We ran HISS on an As dangling bond (backed by one As, one Ga and one In) with added NH$_2$ near the interface of Al$_2$O$_3$ on As-terminated In$_{0.5}$Ga$_{0.5}$As(001) (0.9 Å into the In0.5Ga0.5As from interface 1, the upper As-terminated (001) face of In0.5Ga0.5As against Al2O3) (remark: one site in one model; shallow levels aren't counted; a lower structure may be missing; the passivant also bonds to other atoms; its depth differs with its charge) and found that its defect charge q stable over the whole In$_{0.5}$Ga$_{0.5}$As bandgap is 0.00 e.